FeSe (iron(II) selenide), atomically thin sheet, ε = +2% along the shortest lattice translation, zero transverse strain by PBE (remark: doubtful) => computed E_gap 0.00 eV
Zr2N2ClBr in Pmm2, on the lattice of Ti2N2ClBr by optB88-vdW => computed E_gap 2.18 eV
ScGaO3 in R32, +2.4% biaxial strain in the (0001) plane by vdW-DF-cx => computed E_gap 3.21 eV
19H-silicon carbide, +0.75% (11-20) biaxial strain by r2SCAN => computed E_gap 2.27 eV; vs experiment: unstrained SiC (4H, P63mc): band gap = 3.27 eV (indirect, exciton gap)